Calculated properties

According to HSE06@PBE, a (110) slab of ZnBeO<sub>2</sub> (space group I-42d) (7.6-Å-thick slab) has a calculated band gap of 4.38 eV.
According to rev-vdW-DF2, a 2D form of CdTeMoO<sub>6</sub> (space group P-42<sub>1</sub>m) (2-layer-thick film) has a calculated band gap of 3.04 eV. Measurements on bulk CdTeMoO6 (tetragonal, P-421m) find a band gap of 3.59 eV.
According to HSE06, a 2D form of Ge<sub>4</sub>STe<sub>2</sub>Se has a calculated band gap of 1.13 eV.
At the r²SCAN level, a (11-20) slab of AlBAs<sub>2</sub> (space group R3m) (5.5-Å-thick slab) shows a calculated band gap of 0.60 eV.